When Mg3ZnSeS2Te [Pmm2] is calculated with SevenNet-0 (machine-learned potential), the volume is 25.7 Å³/atom. We ran rVV10 on Ta substituting for Nb (site 1 of 2) in NbSe2 [P63/mmc] (1 in 12) and found that its density of states within about 0.4 eV of the Fermi level is 0.644 states/eV per atom.